{"compound": "Si DB (3 N back-bonds) with As on the Si site, Si3N4 on polar GaN, near-interface", "system": "5.1 Å into amorphous Si3N4 from interface 2 (N face, (000-1), of GaN)", "method": "DFT-HSE06", "remark": "one site in one model; shallow levels aren't counted", "most stable defect charge state with the Fermi energy at the valence-band maximum of GaN [e]": 0.00, "equilibrium charge state with E_F at the conduction band edge of GaN [e]": -1}
{"compound": "V_N–H pair near the SiO2/GaN heterointerface on the polar faces", "system": "3.9 Å deep in GaN, interface 1, Ga-face (0001) GaN/SiO2", "method": "HISS", "remark": "one site in one model; shallow levels aren't counted; the passivant doesn't stay bonded at the defect", "most stable defect charge state with the Fermi energy at the valence-band maximum of GaN [e]": 2, "equilibrium charge state with E_F at the conduction band edge of GaN [e]": 0.00}